crystal  symmetry  system  theory  highest phonon energy ħω_max [meV]
cubic Al1 Ga3 P4  P-43m, no. 215  hole carriers  PBEsol on HSE06 bands + spin-orbit coupling  56